Computed values

Ti4GeSi7 (I212121) was studied in r²SCAN, where its intrinsic resistivity at 300 K equals 14.0 μΩ-cm.
Within PBEsol + spin-orbit coupling, orthorhombic BaPt2Al5 (Immm) is found to have an intrinsic resistivity at 300 K of 21.0 μΩ-cm.